DFT results

Task: estimate the DFT-r2SCAN result for an O atom (bonded to 1 In, 1 Ga and 2 Zn; 3.59 Å from the defect) at interstitial H (charge -1; as H on metal; nearest metals Zn at 1.7 Å, Ga at 1.7 Å, Zn at 2.9 Å, Zn at 3.0 Å and In at 3.3 Å) in amorphous In-Ga-Zn oxide (In:Ga:Zn = 1:1:2) (remark: not checked against measurements; a learned potential made the glass; usually not the lowest form at this charge; includes a lasting rearrangement of the glass; without the cell's charged background, about 0.2 eV higher per unit of positive charge; with the core hole its sign may differ).
Answer: O 1s binding energy shift in the initial-state approximation, relative to the O mean in the pristine film 0.22 eV and initial-state O 1s core-level binding energy shift relative to the same atom in the defect-free structure 0.11 eV

Q: What does DFT-HSE06 give for polar Pca2₁ ZrO2 with cation-site fractions of 6.25% Ga and 6.25% Nb (mechanically free, single Zr28Ga2Nb2O64 SQS, monodomain, long axis as 1, polarization as 3, sign of P taken from the fluorite reference) (remark: not checked against measurements)?
A: The piezoelectric strain constant d33 is -1.9 pm/V, the piezoelectric strain constant d31 is -10.2 pm/V, the piezoelectric strain constant d32 is -2.8 pm/V, the piezoelectric strain constant d15 is -8.5 pm/V, the piezoelectric strain constant d24 is 10.1 pm/V and the thin-film piezoelectric coefficient d33,f along c, substrate-clamped is -4.68 pm/V.

Q: What does r2SCAN on r2SCAN+rVV10 geometries give for 180° domain wall on (100) in ferroelectric orthorhombic Pca2_1 HfO2 with La substituted for Hf at the wall (tetragonal order retained and polar layers in registry across the DW, defect charge -1, site (0, 0, 0) of the nonpolar reference cell, 1 defect/51 Å² of DW, DW propagation by intra-tetrahedral O displacement) (remark: not checked against measurements; the wall slides freely from some places; the fixed cell favours places midway through a step; depends on the cell's width; uncorrected for its images' field, which can attract the wall)?
A: The E_a for domain-wall motion past the defect (overall, easy direction) is 0.506 eV and the overall energy barrier for the domain wall to pass the defect, harder direction is 0.514 eV.

Q: What does RPBE ΔSCF on r2SCAN+rVV10 geometries give for a surface Ru atom (bonded to 9 Ru, and to Cl of the adsorbate; level with the adsorbate-free surface's top heavy atom; one of 5 alike) beside the adsorbed product of the step SiH2Cl* → SiH2* + Cl* (earlier: SiH2Cl2 dissociates at its bond to Cl) on bare Ru(0001) (coverage 0.99 per nm²) (remark: its lab check passed, but had no case like this; two H had left the Si atom beforehand, which the equation doesn't show; the product may have lower forms)?
A: The Ru 3d5/2 core-level binding energy relative to E_F (calibrated against one experimental peak) is 279.74 eV and the ΔE_B(Ru 3d5/2) relative to the substrate line is -0.26 eV.

Task: estimate the DFT (LDA) result for a 5-layer stack of MoS2 in AbA CaC BcB CaC AcA stacking (stacking written from the bottom layer up, anion sites capitalized) (remark: not checked against measurements).
Answer: a (fixed at the monolayer value) 3.120 Å, electrostatic potential offset between vacuum plateaus (top minus bottom) 83.6 mV and out-of-plane dipole moment per unit area P_2D (positive upward) 0.740 pC/m

Q: What does optB88-vdW//rev-vdW-DF2 give for the dissociation of adsorbed SiCl2N(C(CH3)(NCH(CH3)2))(CH(CH3)2) into adsorbed iPr-amd and adsorbed SiCl2 on Ni/Si-terminated NiSi(111) (iPr-amd: N,N'-diisopropylacetamidinate) (remark: the same calculation in rev-vdW-DF2 missed its lab check)?
A: The intrinsic activation energy of the surface step, from the adsorbed reactant is 0.99 eV.

Q: What does optB88-vdW//r2SCAN+rVV10 give for the reaction [C8H17S]* + Mo(CO)6 → [C8H17S]Mo(CO)5* + CO at a full inhibitor layer of 1-octanethiol (bound by OctSH → C8H17S* + ½ H2; 5.9 per nm²) on bare Mo(110) surface (1.54 nm² surface unit cell) (remark: not checked against measurements; a higher saddle may lie on the way; from a constrained structure, not a true saddle; the top may be a constrained point on the way into the layer)?
A: The E_TS − E(separated reactants) is 3.52 eV.

Q: What does DFT-PBEsol give for ZB AlN:Mg,O (8.33% of cations replaced by Mg, 8.33% of anions by O) (relaxed lattice parameters and positions (zero stress), one Al44Mg4N44O4 SQS, no configurational averaging) (remark: not checked against measurements)?
A: The relative energy with respect to the wurtzite phase is 40.2 meV per formula unit.

Q: What does HSE06 on r2SCAN geometries give for an In atom (bonded to 5 O; 3.77 Å from the defect) at an O vacancy holding one H (charge +1; as H on metal; the missing O was bonded to 1 In and 3 Ga; nearest metals Ga at 2.0 Å, In at 2.3 Å, Ga at 2.4 Å, Ga at 2.9 Å and In at 3.6 Å) in non-crystalline In-Ga oxide of metal composition In:Ga = 1:5 (remark: such values missed their lab check, which had only other elements; a learned potential made the glass)?
A: The ¹¹⁵In quadrupolar coupling constant C_Q is 310 MHz.

Q: What does harmonic transition-state theory on r2SCAN+rVV10//rev-vdW-DF2 give for the surface dissociation step AlClI3* + * → AlClI2* + I* on Al/Ni-terminated NiAl(110) (remark: the same calculation in rev-vdW-DF2 missed its lab check on barriers; a pose with a barely broken bond is lower; the saddle has no imaginary mode on a rigid slab)?
A: The log10 of the backward rate constant in site⁻¹ s⁻¹ at 300 °C and unit coverages is 12.2.

Q: What does LAK on r2SCAN geometries give for an In atom (bonded to 5 O; 3.23 Å from the defect) at an O vacancy holding one H (charge +1; as H on metal; the missing O was bonded to 3 In; nearest metals In at 2.1 Å, In at 2.2 Å, In at 2.4 Å, In at 3.1 Å and In at 3.2 Å) in amorphous In-Ga-Zn oxide (In:Ga:Zn = 4:2:3) (remark: such values missed their lab check, which had only other elements; a learned potential made the glass)?
A: The ¹¹⁵In quadrupolar coupling constant C_Q is -104 MHz.

Q: What does DFT-r2SCAN give for a Co-vacancy complex in fcc Cu (lowest-energy structure on the migration pathway) (remark: a rival form or path lies close; the same calculation in PBEsol missed its lab check)?
A: The relaxation volume is -3.4 Å3.

Q: What does rev-vdW-DF2 with HSE06 band edges give for Ni on Ti's site in rutile TiO2 (P42/mnm) (with the pure elements as reservoirs) (remark: not checked against measurements)?
A: The energy of defect formation with the Fermi level at the gap centre is 7.24 eV and the thermodynamically stable charge state at E_F = E_VBM + E_g/2 is -2 e.

Q: What does r2SCAN on PBEsol geometries give for atomic site-swapping disorder in Al3Ti (I4/mmm) (tetragonal D022, degree of long-range order 0.50 on a scale from 0 for random to 1 for ordered) (remark: a cell changed shape, which a film might not allow)?
A: The approx. Ti share of PDOS(E_F) is 84 % and the approx. Al share of PDOS(E_F) is 16 %.

Q: What does HISS give for a Si dangling bond back-bonded to three C atoms near the interface of SiO2 on the polar faces of 4H-SiC (model 3) (0.6 Å into the 4H-SiC from interface 1, the Si face, (0001), of 4H-SiC against SiO2, total charge 0, reaction: Si• + H2 → Si-H + H) (remark: one path at one site in one model; the released atom ends up bonded, not free; the same calculation in HSE06 missed its lab check)?
A: The E_TS − E(DB⁰) − E(H2, gas) is 0.80 eV, the relative energy of the final state (zero: separated neutral dangling bond and H2 gas molecule) is -1.81 eV and the reaction energy from isolated reactants to isolated products is 0.59 eV.

Q: What does r2SCAN-D4//PBE0-D3(BJ) give for the gas-phase reaction PH2(OMe) → PH2 + OMe (remark: not checked against measurements)?
A: The BDE_298 is 300.4 kJ/mol.

Q: What does DFT-PBEsol give for random substitution of nitrogen by chlorine in Ta2N (P-3m1) (c = 12.1/100 per lattice site, or 36% relative to N sites only) (remark: the lattice partly rebuilt itself on relaxing; a cell changed shape, which a film might not allow; not fully relaxed)?
A: The closest Cl···Cl contact is 2.57 Å, the closest Cl···N contact is 2.57 Å, the closest Cl···Ta contact is 2.33 Å, the closest N···N contact is 2.81 Å, the closest N···Ta contact is 1.99 Å and the closest Ta···Ta contact is 2.55 Å.

Task: estimate the transition-state theory on HSE06-D3(BJ)//r2SCAN+rVV10 result for the reaction MoO2Cl* → MoO2* + Cl* (further dissociation; following MoO2Cl2 → MoO2Cl* + Cl*; the grafted Mo is bonded to two O of the surface) on clean ZnO(10-10) surface (wurtzite, B4) (surface cell area 1.34 nm²) (remark: not checked against measurements).
Answer: log10 k (k in s⁻¹) at 100 °C 9.1, log10 k (k in s⁻¹) at 200 °C 10.0, log10 k (k in s⁻¹) at 300 °C 10.6 and log10 k (k in s⁻¹) at 400 °C 11.0

Task: estimate the CCSD(T)//ωB97X-D3(BJ) result for the gas-phase ion-pair formation e⁻ + PCl2(SH) → PCl2⁺ + SH⁻ + e⁻ (remark: not checked against measurements).
Answer: thermodynamic threshold energy at 0 K 8.95 eV

Task: estimate the CCSD(T)//ωB97X-D3(BJ) result for the electron-impact fragmentation of SeO2(OH) gas into the cation SeO(OH)⁺ and the atomic anion O⁻ (remark: not checked against measurements).
Answer: thermodynamic threshold energy at 0 K 10.09 eV

Task: estimate the PBE0-D3(BJ)/SMD//B3LYP-D4 result for the aqueous oxidation of the Ge-H bond of GeF3-H by peracetic acid (3 further explicit waters, etchant at 1 mol/L, multistep oxidation) (remark: this method missed its lab check; no saddle was found, so a constrained structure stands in for it; in ωB97M-V/SMD it lies below a neighboring minimum, so is no barrier from that side).
Answer: ΔG_TS1 referenced to the separate reactants (Ge–O bond making and H transfer, T = 25 °C) 33.0 kJ/mol

Task: estimate the a collision-limit estimate on ωB97M-V//PBE0-D3(BJ) with Lindemann falloff result for the gas-phase reaction NiCp2 → NiCp + Cp (remark: not checked against measurements; unsure, as CCSD(T) disagrees).
Answer: log10(k_max / s⁻¹) at 300 °C in 100 Pa N2, with k_max an upper bound on the rate constant -10.0

Task: estimate the ωB97X-D3(BJ) result for Ga(CH3)3 + Si2H6 → GaH(CH3)2 + CH3SiH2SiH3 (gas-phase ligand exchange).
Answer: interatomic distance R(Ga-H) of the newly created bond in the first product 1.58 Å, Ga–H Mayer bond order in the first product (new bond) 0.94, charge on Ga in the first product from Hirshfeld population analysis 0.47 e, Si–C internuclear separation for the new bond in the second-listed product 1.88 Å, MBO of the newly formed Si–C bond in product 2 1.11 and Hirshfeld atomic charge of silicon at the reaction centre in the second product 0.23 e

Task: estimate the DFT-r2SCAN result for 1/6[11-2](111) slip in GaAs (F-43m) (twinning-type slip in the glide set, adjacent to an intrinsic stacking fault) (remark: not checked against measurements).
Answer: unstable stacking energy measured from the perfect lattice, with relaxation only perpendicular to the slip plane 1360 mJ/m², position of the unstable stacking fault as a fraction of the slip vector (normal relaxation only) 0.5, τ_max (relaxed only along the normal) 18.64 GPa and total fault energy after complete slip with respect to the perfect lattice (normal relaxation only) 49.4 mJ/m²